| Compound | Case | Method | Remark | IR intensity per cell from the dynamic dipole normal to the surface [km/mol] |
|---|---|---|---|---|
| α-cristobalite SiO2(101) with 4.9 single silanols per nm² | band of the antisymmetric Si-Cl stretch of Cl bonded to Si (2 modes per cell) at the reacting site after the step O-H* + Si(nPr)Cl3 → O-SiCl3* + C3H8, 1.6 nm² cell | rev-vdW-DF2 | not checked against measurements; the product may have lower forms | 0.8 |
| Si(110) slab with H atoms on the remaining surface sites | band of the antisymmetric Ge-Cl stretch of Cl bonded to Ge (2 modes per cell) at the reacting site after the step GeCl4(g) → GeCl3* + Cl* (at two bonded surface atoms (bare Si and bare Si)), 1.3 nm² cell | r2SCAN+rVV10 | not checked against measurements; the product may have lower forms | 3.8 |
| bare β-Si3N4(0001) | band of the rock of CH3 bonded to N (mixed with the antisymmetric deformation of CH3 bonded to N; the highest in wavenumber of 3 such; one mode per cell) at the reacting site after the step SiMe3(NMe2) → SiMe3* + NMe2*, 1.5 nm² cell | r2SCAN+rVV10 | not checked against measurements; the product may have lower forms | 20 |
| amorphous InGaZnO4 with 6.9 OH per nm² | band of the Zn-O stretch of O bonded to two Ga and two Zn (mixed with the Zn-C stretch of CH2 bonded to C and Zn; one mode per cell) at the reacting site after the step O-H* + ZnEt2 → O-ZnEt* + C2H6, 1.2 nm² cell | PBEsol | not checked against measurements; one small patch, and a learned potential made the glass; the product may have lower forms | 2.1 |
| hydroxylated α-Al2O3(0001), with 15.3 bridging OH per nm² | band of the bend of CH bonded to two C (the 7th highest in wavenumber of 9 such; one mode per cell) at the reacting site after the step O-H* + SiPh(OMe)3 → O-SiPh(OMe)2* + MeOH, 1.4 nm² cell | r2SCAN+rVV10 | not checked against measurements; the product may have lower forms | 0.7 |
| bare ruthenium (0001) substrate | band of the Ru-C stretch of C bonded to O and Ru (one mode per cell) at the reacting site before the step W(CO)5* → W(CO)4* + CO* (earlier: W(CO)6 dissociates at its bond to CO), 1.0 nm² cell | rev-vdW-DF2 | not checked against measurements | 0.2 |